At the PBEsol level, a neutral I monovacancy in La2Al2I (P6_3/mmc, No. 194) (40-site supercell) shows a DOS within ~0.4 eV of E_F of 0.561 states/eV per atom.
At the LDA level, Nb2Cd3Sb4 (P-43m, No. 215) shows a DOS within ~0.4 eV of E_F of 0.712 states/eV per atom.
According to optB86b-vdW, a nanosheet of TiSnS2Se2 (P2/m, No. 10) (number of layers: 2) has a DOS within ~0.2 eV of E_F of 0.240 states/eV per atom.
According to PBE, Ba2Pd7Hg3O14 (C2/m, No. 12) has a DOS within ~0.4 eV of E_F of 0.185 states/eV per atom.
At the PET-MAD-S 1.6 (machine-learned potential) level, a neutral Nb monovacancy in Nb2InC MAX phase (32-atom cell, chemical potentials of the pure elements) shows a ΔE_f of 2.81 eV.
At the LDA level, the ordered Sn0.5Si0.5O2 (010) surface (Cmmm, No. 65) (slab thickness = 13.0 Å) shows a VBM depth below vacuum of 7.51 eV.
At the revPBE level, In3AsP2 (P4mm) shows a DOS within ~0.4 eV of E_F of 0.376 states/eV per atom.
According to PBEsol, the TiTaC2 (11-20) surface (R-3m, No. 166) (slab thickness = 6.2 Å) has a surface energy γ of 3.92 J m-2.
According to PBEsol, Rb2KScH6 (Fm-3m, No. 225) has a harmonic mean of the directional hole effective masses of 1.560 m₀.
According to PW91, Al3GaN4 (P-43m) (remark: doubtful: it includes the strain energy of another functional's geometry) has a ΔH_mix relative to GaN (F-43m) and AlN (F-43m) of 0.918 meV atom⁻¹.
At the PBE level, the In3Al2PAs4 (11-20) surface (R3m, No. 160) (slab thickness = 6.3 Å) shows an electron affinity (EA) of 4.63 eV.
At the PET-OMat-S (machine-learned potential) level, the CoNiRu (010) surface (Imm2, No. 44) (slab thickness = 8.8 Å) shows a surface energy γ of 2.62 J m-2.